According to PBEsol+DMFT at 600 K with a fixed double counting, paramagnetic, Hf4Mn2In5 (P2/m) has a DMFT gap in the paramagnetic phase of 0.0 eV, a ratio of the DMFT effective mass to the band mass of 2.01, a coefficient of the T-linear electronic heat capacity per formula unit in DMFT of 61.9 mJ/(mol K²), a highest DMFT-calculated instantaneous local moment along the quantization axis of 2.29 Bohr magnetons and a long-time μ_loc (DMFT) of 1.26 Bohr magnetons.

According to HSEsol, HgIn2GeAs4 (I-42m) has a crystallographic density Dx of 6.38 g/cm3 and an energy relative to competing phases of 13 meV/atom.

According to r²SCAN+U, IrNi2O5 (No. 14) has a crystallographic density Dx of 8.26 g/cm3, an energy relative to competing phases of 71 meV/atom and a D(EF) of 0.33 per eV per atom.

At the r²SCAN+U+rVV10 level, CoSnNbO6 (Pnc2) (no spin) shows a crystallographic density Dx of 6.37 g/cm3.

According to r²SCAN, a (111) slab of MnP-type nickel monosilicide (No. 62) (spin-paired calculation) has an electron work function of 4.7 eV. When NiSi (Pnma) is measured, the work function is 4.82 eV.

At the scattering in proportion to the density of states in r²SCAN with spin-orbit coupling level, Na2Hg2Te3 (R-3m) (temperature: 300) shows an undoped Seebeck coefficient at room temperature (scattering rate proportional to the DOS) of -129 uV/K.

At the r²SCAN level, Nb9O14 (No. 99) shows an E_form of -2.4 eV atom⁻¹.

According to r²SCAN, Rh2SbTe6 (No. 148) has a crystallographic density Dx of 7.46 g/cm3, an energy relative to competing phases of 16 meV/atom, a crystal binding energy relative to isolated atoms of 3.34 eV atom⁻¹ and a D(EF) of 0.27 per eV per atom.

According to r²SCAN, sodium azide (No. 166) has an E_form of -0.1 eV atom⁻¹. When it is measured, the formation enthalpy is 21.71 kJ/mol, or 0.05625 eV/atom (298 K).

According to r²SCAN, CoFeIn2Th4As2O10 (P-4m2) has an E_form of -2.8 eV atom⁻¹.

According to r²SCAN+DMFT at 600 K with a fixed double counting, paramagnetic, Ti3OsIr (P4mm) (double counting: fixed, bands: r2scan, kelvin: 600) has a DMFT gap in the paramagnetic phase of 0.0 eV, a ratio of the DMFT effective mass to the band mass of 1.09, a coefficient of the T-linear electronic heat capacity per formula unit in DMFT of 4.3 mJ/(mol K²), a max. long-lived local moment mz (DMFT, PM phase) of 0.08 Bohr magnetons and a highest DMFT-calculated instantaneous local moment along the quantization axis of 1.59 Bohr magnetons.

At the r²SCAN+U level, CrBF6 (No. 2) shows a crystallographic density Dx of 3.02 g/cm3 and an energy relative to competing phases of 15 meV/atom.